{"formula": "bare Si(100), with buckled dimers (p(2×2))", "case": "surface Si atom (bonded to 3 Si, and to F of the adsorbate; 0.3 Å below the adsorbate-free surface's top heavy atom; one of 3 alike) beside reacted ClF3 (split into Cl (on Si) and 3 × F (on Si)), coverage 0.85 per nm²", "xc": "HSE06 ΔSCF on r²SCAN+rVV10 geometries", "remark": "other products may be lower", "Si 2p3/2 core-level binding energy (CLBE, from the surface's pre-adsorption vacuum level, aligned to one measured peak) [eV]": 105.51, "Si 2p3/2 relative binding energy (substrate line set to zero) [eV]": 1.21}